Calculated properties

Formula & Case & Theory & Result \\
\hline
gaseous SeMe(OSiMe3)⁺ & doublet, cation of: methyl(trimethylsiloxo)selenium & ωB97X-D3(BJ) & Se(center)–C(ligand) distance 1.904 Å; Se–O distance 1.688 Å; ∠C–Se–O 98 ° \\
gaseous SeMe(NHtBu) & name: (tert-butylamido)(methyl)selenium & ωB97X-D3(BJ) & Se(center)–C(ligand) distance 1.932 Å; Se–N distance 1.844 Å; ∠C–Se–N 97 ° \\